First-principles data

- Fe2UB6 (#71), selenium replacing boron (3-fold site), sublattice concentration 1/18: DFT (LDA) (remark: doubtful: it includes the strain energy of another functional's geometry) substitutional energy 5.37 eV
- TiVMoCo (P4mm), (110) surface, 6.4 Å film: DFT (r2SCAN) surface energy γ 2.49 J m-2
- Mg3Y4Bi (R-3m), (11-20) surface, 8.0 Å film: DFT (r2SCAN) D(E) averaged from about 0.2 eV below to about 0.2 eV above E_F 1.008 states/eV per atom
- HfY2CaP4 (#10), neutral hafnium antisite on the yttrium site (site 1 of 2), 32-atom cell, μ_i = μ_i(pure element): SevenNet-0 (machine-learned potential) formation energy 1.00 eV
- Pt4Ta3HfSi4 (#6): r²SCAN+SOC formation enthalpy -0.84 eV/atom
- ZnCu2Sr2O2Se2(100) (#139), 8.1 Å thick layer: PET-MAD-S 1.6+D3(BJ) (machine-learned potential) surface energy γ 1.10 J m-2
- Ge2Bi2S5 (P-3m1), sheet, 1 layer: DFT (LDA) E_vac − E_CBM 5.35 eV
- HP2-SiS2, chromium replacing silicon (site 2 of 3), sublattice concentration 1/12: DD-r²SCANH calculated maximum bandgap in the neighbourhood of the Fermi energy 2.354 eV, calculated HOMO-LUMO gap 2.354 eV, total magnetic moment per cell 2 μ_B, maximum local spin moment 2.299 μ_B
- Pb6CdTe7 (I4/mmm), In substituting for Pb (site 2 of 3), 1 in 12: DFT (r2SCAN) calculated HOMO-LUMO gap 0.000 eV
- MoW8Nb2 (#12): DFT (PBEsol) K_0 291 GPa
- TlInSe, (100) film, about 11 Å thick (on the ordered crystal's own axes), with K for the outermost Tl: DFT (PBEsol) VBM depth below vacuum 2.34 eV
- Al3CuZr3Ge2 (#189), neutral aluminum monovacancy, 27-site supercell: hybrid DFT (HSE06) D(E) averaged from about 0.4 eV below to about 0.4 eV above E_F 0.387 states/eV per atom
- Al4Co3Rh (#123), neutral cobalt monovacancy (site 1 of 2), 32-atom cell, μ_i = μ_i(pure element): DFT (r2SCAN) (remark: doubtful: the cells may be in different spin or electronic states, so their differences needn't come from the stated change) formation energy 1.12 eV
- YCaO2Cl (#12): SevenNet-l3i5 (machine-learned potential) volume per atom 19.5 Å³/atom
- RuNi4Si10 (R-3m): WC D(E) averaged from about 0.4 eV below to about 0.4 eV above E_F 0.274 states/eV per atom
- In4Ag (#87): hybrid DFT (HSE06) D(E) averaged from about 0.2 eV below to about 0.2 eV above E_F 0.394 states/eV per atom